WMo$_2$Hf$_3$C$_3$N$_3$ [P31m, trigonal] | revPBE (remark: doubtful: it includes the strain energy of another functional's geometry) | energy relative to the composition-weighted average of HfMoCN and HfWCN in their P3m1 forms: -1.496 meV atom⁻¹